{"formula": "a-Al2O3 (7.2 OH/nm²)", "case": "Cl atom (bonded to Al of the surface) of reacted HCl (split into Cl (on Al) and H (on O)), adsorbate coverage of 0.90 per nm²", "xc": "r2SCAN on r2SCAN+rVV10 geometries", "remark": "one small patch, and a learned potential made the glass; the surface is metastable, as it has a lower form; other products may be lower", "atoms-in-molecules (AIM) charge on Cl in the ground state [e]": -0.84, "q_Bader(Cl) with the core hole (hole charge included) [e]": 0.02, "number of electrons gained by the adsorbate on core-hole formation from Bader analysis, which overestimates the charge transfer": 0.14}
{"formula": "uncovered (0001) face of ruthenium", "case": "Cl atom (in Cl2Si; bonded to Si, and to Ru of the surface) of reacted SiH2Cl2 (split into Cl2Si (on Ru) and 2 × H (on Ru)), adsorbate coverage of 0.99 per nm²", "xc": "r2SCAN on r2SCAN+rVV10 geometries", "remark": "other products may be lower", "atoms-in-molecules (AIM) charge on Cl in the ground state [e]": -0.67, "q_Bader(Cl) with the core hole (hole charge included) [e]": -0.09, "number of electrons gained by the adsorbate on core-hole formation from Bader analysis, which overestimates the charge transfer": 0.72}